Computed values

When Be7C2N2 (P-4m2) is calculated with r²SCAN, the formation energy is -0.62 eV/atom.